DFT results

We ran r2SCAN+rVV10 on NaB2N2 (space group Pmc21) and found that its transparency bandwidth above the lowest plasmon energy is 2.82 eV, its spectral bandwidth of optical hyperbolicity is 1.88 eV, its C*_ab is 50, its L* is 81, its a* is -6 and its b* (yellowness/blueness) is 50.

We ran r2SCAN on MoBr2F2 (space group Cmmm) and found that its transparency bandwidth above the lowest plasmon energy is 1.49 eV, its spectral bandwidth of optical hyperbolicity is 0.60 eV, its C*_ab is 8, its L* is 46, its a* is -1 and its b* (yellowness/blueness) is -8.

We ran r2SCAN on the mercury niobium fluoride Hg3NbF6 (space group P-31m) and found that its transparency bandwidth above the lowest plasmon energy is 2.28 eV, its spectral bandwidth of optical hyperbolicity is 3.24 eV, its C*_ab is 4, its L* is 85, its a* is -1 and its b* (yellowness/blueness) is 4.

When ScZrN2 (space group R-3m) is calculated with r2SCAN, the transparency bandwidth above the lowest plasmon energy is 0.38 eV, the spectral bandwidth of optical hyperbolicity is 0.00 eV, the C*_ab is 74, the L* is 78, the a* is 20 and the b* (yellowness/blueness) is 71.

When silver(II) oxide (space group C2/m) is calculated with r2SCAN+rVV10, the transparency bandwidth above the lowest plasmon energy is 0.00 eV, the spectral bandwidth of optical hyperbolicity is 0.25 eV, the C*_ab is 4, the L* is 72, the a* is 3 and the b* (yellowness/blueness) is -2.

We ran r2SCAN+rVV10 on the lithium lead antimonide LiPbSb2 (space group P4/mmm) and found that its transparency bandwidth above the lowest plasmon energy is 0.00 eV, its spectral bandwidth of optical hyperbolicity is 0.55 eV, its C*_ab is 4, its L* is 94, its a* is -3 and its b* (yellowness/blueness) is -2.

When NaTa3S6 (space group R32) is calculated with r2SCAN+rVV10, the transparency bandwidth above the lowest plasmon energy is 1.23 eV, the spectral bandwidth of optical hyperbolicity is 0.76 eV, the C*_ab is 8, the L* is 55, the a* is -1 and the b* (yellowness/blueness) is -8.

When the calcium scandium oxide CaScO2 (space group I41/amd) is calculated with r2SCAN, the transparency bandwidth above the lowest plasmon energy is 2.96 eV, the spectral bandwidth of optical hyperbolicity is 0.00 eV, the C*_ab is 65, the L* is 88, the a* is -8 and the b* (yellowness/blueness) is 64.

When the potassium calcium rhodium silicide K9Ca3Rh4Si4 (space group P4/mmm) is calculated with r2SCAN, the transparency bandwidth above the lowest plasmon energy is 0.00 eV, the spectral bandwidth of optical hyperbolicity is 0.00 eV, the C*_ab is 15, the L* is 75, the a* is -1 and the b* (yellowness/blueness) is 15.

When NaCuP (space group P63/mmc) is calculated with r2SCAN+rVV10, the transparency bandwidth above the lowest plasmon energy is 0.30 eV, the spectral bandwidth of optical hyperbolicity is 1.40 eV, the C*_ab is 54, the L* is 80, the a* is -2 and the b* (yellowness/blueness) is 54.

When NaSrHg2 (space group Fm-3m) is calculated with r2SCAN, the transparency bandwidth above the lowest plasmon energy is 0.00 eV, the spectral bandwidth of optical hyperbolicity is 0.00 eV, the C*_ab is 36, the L* is 91, the a* is -5 and the b* (yellowness/blueness) is 35.

We ran r2SCAN+rVV10 on the lithium hafnium selenide LiHfSe2 (space group R-3m) and found that its transparency bandwidth above the lowest plasmon energy is 0.58 eV, its spectral bandwidth of optical hyperbolicity is 1.03 eV, its C*_ab is 22, its L* is 52, its a* is -7 and its b* (yellowness/blueness) is -21.

We ran r2SCAN on the gold iridium sulfide AuIr2S4 (space group P2/m) and found that its transparency bandwidth above the lowest plasmon energy is 0.00 eV, its spectral bandwidth of optical hyperbolicity is 0.16 eV, its C*_ab is 6, its L* is 61, its a* is -2 and its b* (yellowness/blueness) is -5.

When ZrBrCl2 (space group Cmcm) is calculated with r2SCAN, the transparency bandwidth above the lowest plasmon energy is 2.24 eV, the spectral bandwidth of optical hyperbolicity is 1.85 eV, the C*_ab is 34, the L* is 50, the a* is 25 and the b* (yellowness/blueness) is 23.

We ran r2SCAN on the lithium zirconium sulfide Li2Zr5S8 (space group C2/m) and found that its transparency bandwidth above the lowest plasmon energy is 0.00 eV, its spectral bandwidth of optical hyperbolicity is 0.00 eV, its C*_ab is 36, its L* is 59, its a* is 32 and its b* (yellowness/blueness) is 18.

When SrHg3 (space group P63/mmc) is calculated with r2SCAN, the transparency bandwidth above the lowest plasmon energy is 0.00 eV, the spectral bandwidth of optical hyperbolicity is 0.00 eV and the L* is 77.